Computed values

Sc₃ZnS in Pm-3m was studied in PBEsol, where its bulk modulus B equals 80 GPa.

SrRu2P2 in I4/mmm was studied in PBEsol, where its bulk modulus B equals 94 GPa.

Within HSE06, BaGeP in P-6m2 is found to have a bulk modulus B of 45 GPa.

Within PET-MAD-S 1.6 (machine-learned potential), Ga5AlP4As2 in P3m1 is found to have a bulk modulus B of 73 GPa.

BaSrCa₂O₂S₂ in P3m1 was studied in PBEsol, where its bulk modulus B equals 55 GPa.

Within PBEsol, ZnIn₂SeS₃ in Cm is found to have a bulk modulus B of 37 GPa.

Within rVV10, Sn₂Pt₂S₄TeSe₃ in Cm is found to have a bulk modulus B of 40 GPa.

Within PET-OMat-S (machine-learned potential), MnCoNiMg in F-43m is found to have a bulk modulus B of 123 GPa.

Within PBE0, InAl₃P₂Sb₂ in Cmm2 is found to have a bulk modulus B of 67 GPa.

CsNa₂CuO₂ in I4/mmm was studied in SevenNet-l3i5 (machine-learned potential), where its bulk modulus B equals 33 GPa.

Ta₂Pd in P4/nmm was studied in EAM (force field), where its bulk modulus B equals 176 GPa.

Within rev-vdW-DF2, LiAlSe₂ in P-4m2 is found to have a bulk modulus B of 22 GPa.